Calculated properties

Task: estimate the DFT (r2SCAN) result for interstitial oxygen in amorphous indium gallium oxide (In:Ga = 1:1) (charge -1, with O bonded to Ga at 2.05 Å, In at 2.29 Å, Ga at 2.31 Å) (remark: a learned potential made the glass).
Answer: Bader charge of that O -0.84 e

Task: estimate the r²SCAN ΔSCF on r²SCAN+rVV10 geometries result for a C atom (in C9H24HfN3; bonded to 2 H, N and C; one of 3 alike) of the adsorbed product of the step N-H* + Hf(NEtMe)4 → N-Hf(NEtMe)3* + HNEtMe on (0001)-oriented β-Si3N4 with surface concentrations of 6.0 × 10¹⁴ NH2/cm² and 6.0 × 10¹⁴ NH/cm² (surface coverage 0.67 nm⁻²) (remark: its lab check passed, but had no case like this; the product may have lower forms).
Answer: core-level C 1s binding energy (from the vacuum level of the adsorbate-free surface, calibrated to one measured line) 289.44 eV

Task: estimate the r²SCAN+rVV10 result for (bis(trimethylsilyl)amido)diethylindium adsorbed on hydroxylated α-Al2O3(0001), with 15.3 bridging OH per nm² (coverage 0.73 per nm², intact).
Answer: net Bader charge on the adsorbate -0.01 e and vacuum level shift on adsorption 0.76 eV

Task: estimate the r²SCAN + a Boltzmann size-effect model result for Al8Mo3 [C2/m] ((101) top surface, current in that plane and perpendicular to [010], single crystal with fully diffuse surfaces) (remark: not checked against measurements; its bulk resistivity comes from a calculation that missed its lab check; it has a gap in HSE06, so may be no metal).
Answer: thin-film resistivity at 295 K (5 nm thick) 751 μΩ cm, thin-film resistivity at 295 K (10 nm thick) 530 μΩ cm and thin-film resistivity at 295 K (20 nm thick) 395 μΩ cm

Task: estimate the DFT (r2SCAN) result for a Ga atom (neighbours O at 1.87, 1.89, 1.92, 1.94 and 2.06 Å; nearest metal Ga at 2.89 Å; 4.52 Å from the defect) at an O vacancy (charge +1; the missing O was bonded to 2 Ga; nearest metals Ga at 1.9 Å, Ga at 2.9 Å, Ga at 3.1 Å, Ga at 3.4 Å and Ga at 3.5 Å) in Ga2O3 (amorphous) (remark: not checked against measurements; a learned potential made the glass; this method's Ga and In couplings were 30 to 70% too small in two measured radicals; the isotropic part lacks core polarization; this form is never the stable one in HSE06).
Answer: isotropic ⁶⁹Ga hyperfine coupling 37.2 MHz, principal ⁶⁹Ga hyperfine value (smallest in size) 36.1 MHz, principal ⁶⁹Ga hyperfine value (middle in size) 36.6 MHz and principal ⁶⁹Ga hyperfine value (largest in size) 38.9 MHz

Q: What does r²SCAN+rVV10//rev-vdW-DF2 give for the reaction AlClI* → AlCl* + I* on Al-terminated Al3Ta(110) (remark: the same calculation in rev-vdW-DF2 missed its lab check)?
A: The activation barrier from the adsorbed reactant is 0.64 eV.

Q: What does HSE06 ΔSCF on r²SCAN+rVV10 geometries give for a Si atom (in ClH2Si; bonded to 2 H and Cl, and to 2 N of the surface) of the adsorbed product of the step N-H* + SiH2Cl2 → N-SiH2Cl* + HCl on AlN(10-10), with one NH2 on each top Al and one H on each top N (coverage 1.08 per nm²) (remark: its lab check passed, but had no case like this; the product may have lower forms)?
A: The core-level Si 2p3/2 binding energy (from the vacuum level of the adsorbate-free surface, calibrated to one measured line) is 105.19 eV.

Task: estimate the DFT (r2SCAN) result for interstitial Cl in amorphous In-Zn oxide (In:Zn = 5:1) (charge -1, as a chloride ion, with Cl bonded to In at 2.48 Å, Zn at 2.78 Å, In at 2.83 Å) (remark: a learned potential made the glass).
Answer: highest harmonic wavenumber of the defect's atoms, with the host held 246 cm-1 and Bader charge of that Cl -0.67 e

Q: What does PBEsol + transition-state theory with r²SCAN vibrations give for V_MoV_Al in cubic Mo3Al [#223] (remark: the same calculation in r2SCAN missed its lab check on diffusion in compounds; a lower path may exist)?
A: The log10 of the defect's own diffusion coefficient in cm²/s at 300 °C is -16.4.

Q: What does binary-encounter-Bethe (BEB) theory on Hartree-Fock orbitals with an ωB97M-V threshold give for gaseous ClNO2 (name: nitryl chloride) (remark: not checked against measurements)?
A: The total electron-impact ionization cross section at 15 eV is 0.324 Å², the total electron-impact ionization cross section at 20 eV is 1.50 Å², the total electron-impact ionization cross section at 30 eV is 3.53 Å², the total electron-impact ionization cross section at 50 eV is 5.66 Å², the total electron-impact ionization cross section at 70 eV is 6.41 Å² and the total electron-impact ionization cross section at 100 eV is 6.59 Å².

Q: What does DFT (LDA) give for Ga-doped rutile TiO2 (3 Ga on Ti sites and 1 on interstitial sites per 12 f.u.) (lowest-energy arrangement identified, unstressed, P1, a ≤ b in the ideal rutile setting, single-domain constant-strain response at 0 K) (remark: the same calculation in r2SCAN+rVV10 missed its lab check; the rutile cell can't hold a distortion that may lower it; undoped rutile TiO2 comes out much too soft)?
A: The mean static permittivity is 64.0, the static permittivity along a is 56.2, the static permittivity along b is 59.4 and the static permittivity along c is 76.5.

Task: estimate the rev-vdW-DF2 result for Al(CH3)Cl* dissociation into AlCl* and CH3* on Cu(111).
Answer: Al-C distance in the transition state (breaking bond) 2.78 Å, magnitude of the transition state's imaginary frequency (rigid slab) 130 cm-1, net Bader charge on the adsorbate in the transition state 0.60 e and zero-point correction to the forward barrier -0.02 eV